{"compound": "Cu4Si4Y3", "space_group": "Immm", "method": "PBEsol", "total magnetic moment per atom [μ_B/atom]": 0.00}